Computed values

Within PBEsol, Cs2AgAsCl6 (space group P4/mmm) is found to have a lowest optical phonon frequency at Γ (imaginary shown as negative) of -79.76 cm^-1.
ScIn3O6 (space group R3) was studied in MACE-MPA-0 (machine-learned potential), where its enthalpy of formation equals -2.19 eV per atom.